a (110)-oriented tetragonal BeMgSe2 surface in #122 (4.0 Å slab) was studied in MS1 (remark: doubtful: it includes the strain energy of another functional's geometry), where its γ_surf equals 0.38 J m⁻².
a (010)-oriented monoclinic MnNaO4Rb2 surface in #11 (11.9 Å slab) was studied in DFT-HSE06, where its γ_surf equals 0.34 J m⁻².
Within DFT (LDA), a (100)-oriented tetragonal Ni3Sn surface in #139 (7.5 Å slab) (remark: doubtful: it includes the strain energy of another functional's geometry) is found to have a γ_surf of 2.11 J m⁻².
a (010)-oriented monoclinic Ag3Cu4 surface in #8 (5.5 Å slab) was studied in DFT-PBEsol, where its γ_surf equals 1.50 J m⁻².
a (100)-oriented tetragonal Ba2O surface in #129 (5.1 Å slab) was studied in AM05 (remark: doubtful: it includes the strain energy of another functional's geometry), where its γ_surf equals 0.35 J m⁻².
a (100)-oriented orthorhombic AgBiF2S surface in #63 (7.6 Å slab) was studied in r²SCAN+D3(BJ) (remark: doubtful: the cells may differ in a second way, such as a distortion that only some of them made, so their differences needn't come from the stated change), where its γ_surf equals 0.38 J m⁻².
The (11-20) surface of Ca3N2 in P-3m1 (11.5 Å film) was studied in DFT-HSE06, where its γ_surf equals 1.10 J m⁻².
Within vdW-DF2, a (110)-oriented orthorhombic AgBi3Br2O4 surface in #38 (3.9 Å slab) (remark: doubtful: it includes the strain energy of another functional's geometry) is found to have a γ_surf of 0.54 J m⁻².
The (110) surface of CuGaGe in F-43m (10.2 Å film) was studied in PBEsol+D3 (remark: doubtful: it includes the strain energy of another functional's geometry), where its γ_surf equals 1.27 J m⁻².
a (010)-oriented orthorhombic Au5Pd4 surface in #71 (8.5 Å slab) was studied in DFT (LDA) (remark: doubtful: it includes the strain energy of another functional's geometry), where its γ_surf equals 2.11 J m⁻².
Within DFT (LDA), the (11-20) surface of Sr6Pt2Pd in P-31m (11.0 Å film) (remark: doubtful: it includes the strain energy of another functional's geometry) is found to have a γ_surf of 0.84 J m⁻².
Measurements on the (110) surface of ZnTe (F-43m) find a surface energy of 0.56 J/m² ((110) face, fracture energy, fracture experiments). Within DFT-PBEsol, the (110) surface of ZnTe in F-43m (8.6 Å film) is found to have a γ_surf of 0.33 J m⁻².
The (10-11) surface of Li4BaAs2 in R-3m (11.4 Å film) was studied in SevenNet-l3i5 (machine-learned potential), where its γ_surf equals 0.44 J m⁻².
Within MACE-MPA-0 (machine-learned potential), the (110) surface of TaWCr2 in Fm-3m (4.3 Å film) is found to have a γ_surf of 2.44 J m⁻².
a (110)-oriented monoclinic CoCu2 surface in #10 (8.5 Å slab) was studied in DFT-r2SCAN, where its γ_surf equals 1.97 J m⁻².
Within DFT-r2SCAN, a (110)-oriented tetragonal HfZn3Zr2 surface in #123 (7.0 Å slab) is found to have a γ_surf of 1.86 J m⁻².
The (100) surface of LaIrSbO in P4/nmm (6.3 Å film) was studied in vdW-DF-C09 (remark: doubtful: it includes the strain energy of another functional's geometry), where its γ_surf equals 1.49 J m⁻².
Within LDA (VWN), a (001)-oriented tetragonal GeTi2 surface in #139 (14.3 Å slab) (remark: doubtful: it includes the strain energy of another functional's geometry) is found to have a γ_surf of 1.75 J m⁻².
Within r²SCAN+rVV10, a (10-10)-oriented hexagonal GeNi6Zn2 surface in #189 (5.9 Å slab) is found to have a γ_surf of 2.24 J m⁻².
a (11-20)-oriented trigonal Cd2MgSTe2 surface in #156 (8.8 Å slab) was studied in DFT-r2SCAN, where its γ_surf equals 0.29 J m⁻².
a (100)-oriented tetragonal CHf4N surface in #109 (7.5 Å slab) was studied in DFT-HSE06 (remark: doubtful: it includes the strain energy of another functional's geometry), where its γ_surf equals 2.44 J m⁻².
The (001) surface of SrCoGe2O6 in C2/c (7.9 Å film) was studied in PET-OMat-S (machine-learned potential), where its γ_surf equals 0.75 J m⁻².
a (0001)-oriented rhombohedral NOZr3 surface in #148 (5.2 Å slab) was studied in HISS (remark: doubtful: it includes the strain energy of another functional's geometry), where its γ_surf equals 1.84 J m⁻².
Within DFT-r2SCAN, a (010)-oriented monoclinic Ag5Au7 surface in #12 (13.0 Å slab) is found to have a γ_surf of 1.09 J m⁻².